{"formula": "Al", "sg": "Fm-3m", "case": "in tension along [111], other stresses relaxed", "xc": "r2SCAN", "true tensile stress σ at ε = 1% [GPa]": 1.18, "true tensile stress σ at ε = 2.5% [GPa]": 2.82, "true tensile stress σ at ε = 5% [GPa]": 5.17, "true tensile stress σ at ε = 7.5% [GPa]": 7.20, "true tensile stress σ at ε = 10% [GPa]": 8.85, "true tensile stress σ at ε = 12.5% [GPa]": 10.2}